{"compound": "Pb2Cd2SSe3", "space_group": "P1, No. 1", "method": "r2SCAN0", "calculated widest band gap in the vicinity of the Fermi level [eV]": 2.852, "calculated electronic gap between occupied and empty levels [eV]": 2.852}
{"compound": "KLiPdCl6", "space_group": "P312", "system": "F substituting for Cl, 1 in 36", "method": "RS-DDH", "calculated widest band gap in the vicinity of the Fermi level [eV]": 3.953, "calculated electronic gap between occupied and empty levels [eV]": 3.953}
{"compound": "ZnGa6SnN8", "space_group": "Pm, No. 6", "method": "r2SCAN", "calculated widest band gap in the vicinity of the Fermi level [eV]": 1.084, "calculated electronic gap between occupied and empty levels [eV]": 1.084}
{"compound": "MgCd4Se2Te3", "space_group": "Cm, No. 8", "system": "neutral missing selenium atom (v_Se) (site 2 of 2), 30-atom supercell", "method": "HSE12s", "calculated widest band gap in the vicinity of the Fermi level [eV]": 1.316, "calculated electronic gap between occupied and empty levels [eV]": 1.316}
{"compound": "CsFe2S3", "space_group": "C2/m", "method": "HSEsol", "calculated widest band gap in the vicinity of the Fermi level [eV]": 2.336, "calculated electronic gap between occupied and empty levels [eV]": 2.336, "largest single-site spin moment (m_max) [Bohr magnetons]": 3.162}
{"compound": "ZrP2O6F2", "system": "2D form", "method": "r2SCAN+D3(BJ)-ATM", "calculated widest band gap in the vicinity of the Fermi level [eV]": 4.899, "calculated electronic gap between occupied and empty levels [eV]": 4.899}
{"compound": "In2Ga2PAs3", "space_group": "Amm2", "system": "Al substituting for In, 1 in 8", "method": "r2SCAN", "calculated widest band gap in the vicinity of the Fermi level [eV]": 0.646, "calculated electronic gap between occupied and empty levels [eV]": 0.646}
{"compound": "InAl5Sb6", "space_group": "P3m1, No. 156", "method": "B3PW91", "calculated widest band gap in the vicinity of the Fermi level [eV]": 1.865, "calculated electronic gap between occupied and empty levels [eV]": 1.865}
{"compound": "KLiBr2", "space_group": "Cmcm, No. 63", "system": "neutral missing bromine atom (v_Br) (4-fold site), 32-atom supercell", "method": "DD-r2SCANH", "calculated widest band gap in the vicinity of the Fermi level [eV]": 4.371, "calculated electronic gap between occupied and empty levels [eV]": 2.188, "total spin magnetic moment of the cell [Bohr magnetons]": 1, "largest single-site spin moment (m_max) [Bohr magnetons]": 0.012}
{"compound": "Mg2GeO4 (magnesium orthogermanate)", "space_group": "Fd-3m, No. 227", "system": "gold substituting for germanium (Au_Ge), 1 of 8 replaced", "method": "HSE06", "calculated widest band gap in the vicinity of the Fermi level [eV]": 2.432, "calculated electronic gap between occupied and empty levels [eV]": 2.285, "total spin magnetic moment of the cell [Bohr magnetons]": 3, "largest single-site spin moment (m_max) [Bohr magnetons]": 1.010, "experimental value": "Mg2GeO4 (spinel, Fd-3m): optical gap 5.1 eV (film, spectroscopic ellipsometry)"}
{"compound": "TlSbO3", "space_group": "R-3", "system": "F substituting for O, 1 in 18", "method": "HSE06", "remark": "doubtful: it relaxed to a cell whose proportions differ from the given one's by over 8%", "calculated widest band gap in the vicinity of the Fermi level [eV]": 1.644, "calculated electronic gap between occupied and empty levels [eV]": 1.424, "total spin magnetic moment of the cell [Bohr magnetons]": 1, "largest single-site spin moment (m_max) [Bohr magnetons]": 0.157}
{"compound": "InAlPSb", "space_group": "Cc, No. 9", "method": "HSE06", "calculated widest band gap in the vicinity of the Fermi level [eV]": 1.717, "calculated electronic gap between occupied and empty levels [eV]": 1.717}
{"compound": "MgY2Te4", "space_group": "I4_1/amd, No. 141", "system": "bismuth substituting for tellurium (Bi_Te), 1 of 16 replaced", "method": "HSE06", "calculated widest band gap in the vicinity of the Fermi level [eV]": 0.566}
{"compound": "GeS2", "space_group": "P42/nmc", "method": "rVV10", "calculated widest band gap in the vicinity of the Fermi level [eV]": 0.742, "calculated electronic gap between occupied and empty levels [eV]": 0.742, "experimental value": "GeS2 (phase not stated): band gap 3.4 eV"}
{"compound": "MgHgSe2", "space_group": "P1, No. 1", "system": "neutral missing mercury atom (v_Hg) (site 1 of 2), 32-atom supercell", "method": "HISS", "calculated widest band gap in the vicinity of the Fermi level [eV]": 1.968, "calculated electronic gap between occupied and empty levels [eV]": 1.968}
{"compound": "ZnP2O4H4", "space_group": "Pmma, No. 51", "method": "HSE06+D3(BJ)", "calculated widest band gap in the vicinity of the Fermi level [eV]": 5.819, "calculated electronic gap between occupied and empty levels [eV]": 5.819}
{"compound": "21R-silicon carbide", "method": "HSE06", "calculated widest band gap in the vicinity of the Fermi level [eV]": 2.735, "calculated electronic gap between occupied and empty levels [eV]": 2.735, "experimental value": "band gap 2.86 eV (21R, 4.2 K, indirect, exciton gap (exciton binding energy not added))"}
{"compound": "Cu2HgSiS4", "space_group": "Pmn21", "system": "C substituting for S (site 3 of 3), 12.5% C", "method": "GW (G0W0@r2SCAN)", "calculated widest band gap in the vicinity of the Fermi level [eV]": 0.863, "calculated electronic gap between occupied and empty levels [eV]": 0.863}
{"compound": "Hf4S5Se3", "space_group": "P3m1, No. 156", "system": "scandium substituting for hafnium (Sc_Hf) (site 2 of 4), 1 of 12 replaced", "method": "HSE06+D3(BJ)", "remark": "doubtful: the k-mesh, or the interpolation on it, may be too coarse", "calculated widest band gap in the vicinity of the Fermi level [eV]": 1.163, "total spin magnetic moment of the cell [Bohr magnetons]": 0.000, "largest single-site spin moment (m_max) [Bohr magnetons]": 0.000}
{"compound": "In6GaP7", "space_group": "R3, No. 146", "system": "antimony substituting for phosphorus (Sb_P) (site 3 of 3), 1 of 14 replaced", "method": "TPSS", "calculated widest band gap in the vicinity of the Fermi level [eV]": 0.684, "calculated electronic gap between occupied and empty levels [eV]": 0.684}
{"compound": "MnNiF6", "space_group": "R-3, No. 148", "method": "DD-RSH-CAM", "calculated widest band gap in the vicinity of the Fermi level [eV]": 5.783, "calculated electronic gap between occupied and empty levels [eV]": 5.783, "largest single-site spin moment (m_max) [Bohr magnetons]": 2.871}
{"compound": "GdSeO3Cl", "space_group": "Pnma", "method": "PBEsol", "calculated widest band gap in the vicinity of the Fermi level [eV]": 3.188, "calculated electronic gap between occupied and empty levels [eV]": 3.188}
{"compound": "Ag2SiS3", "space_group": "P21/c", "method": "DD-RSH-CAM", "calculated widest band gap in the vicinity of the Fermi level [eV]": 3.132, "calculated electronic gap between occupied and empty levels [eV]": 3.132}
{"compound": "Ga2NP", "space_group": "P1, No. 1", "method": "PBEsol", "remark": "doubtful: it relaxed to a cell whose proportions differ from the given one's by over 8%", "calculated widest band gap in the vicinity of the Fermi level [eV]": 0.220, "calculated electronic gap between occupied and empty levels [eV]": 0.220}
{"compound": "Ge8SSe7", "space_group": "Pm, No. 6", "system": "gallium substituting for germanium (Ga_Ge) (site 4 of 6), 6.25% Ga doping", "method": "r2SCAN+rVV10", "calculated widest band gap in the vicinity of the Fermi level [eV]": 0.843, "calculated electronic gap between occupied and empty levels [eV]": 0.000}
{"compound": "CdTiO3 (cadmium titanium oxide)", "space_group": "Pmc2_1, No. 26", "system": "gallium substituting for cadmium (Ga_Cd) (site 1 of 2), 1 of 8 replaced", "method": "vdW-DF-C09", "calculated widest band gap in the vicinity of the Fermi level [eV]": 2.259, "calculated electronic gap between occupied and empty levels [eV]": 0.000, "experimental value": "undoped CdTiO3 (phase not stated): band gap 2.8 eV"}
{"compound": "copper(II) molybdate-III", "method": "HSE06", "remark": "not the ground state", "calculated widest band gap in the vicinity of the Fermi level [eV]": 2.568, "calculated electronic gap between occupied and empty levels [eV]": 2.568, "largest single-site spin moment (m_max) [Bohr magnetons]": 0.771}
{"compound": "Na2TeO3", "space_group": "P21/c", "method": "B3LYP", "calculated widest band gap in the vicinity of the Fermi level [eV]": 4.999, "calculated electronic gap between occupied and empty levels [eV]": 4.999}
{"compound": "Pb5Ge3O11 (lead germanate)", "space_group": "P3, No. 143", "system": "antimony substituting for lead (Sb_Pb) (site 7 of 9), 1 of 15 replaced", "method": "r2SCAN", "calculated widest band gap in the vicinity of the Fermi level [eV]": 2.196, "calculated electronic gap between occupied and empty levels [eV]": 0.350, "experimental value": "undoped Pb5Ge3O11 (P3): band gap 3.2 eV (single crystal, approximate)"}
{"compound": "Ag2HgSnS2Te2", "space_group": "Fmm2, No. 42", "method": "HSE06", "calculated widest band gap in the vicinity of the Fermi level [eV]": 0.304, "calculated electronic gap between occupied and empty levels [eV]": 0.304}
{"compound": "BaH2O7Cl2", "space_group": "C2/c, No. 15", "system": "tellurium substituting for chlorine (Te_Cl), 1 of 4 replaced", "method": "PBEsol+D3(BJ)", "calculated widest band gap in the vicinity of the Fermi level [eV]": 4.295, "calculated electronic gap between occupied and empty levels [eV]": 0.339}
{"compound": "BaSr3S4", "space_group": "Cmmm", "system": "neutral S vacancy (next to 2 Ba and 4 Sr), 48-atom cell", "method": "HSE06", "remark": "doubtful", "calculated widest band gap in the vicinity of the Fermi level [eV]": 3.033, "total spin magnetic moment of the cell [Bohr magnetons]": 0.001}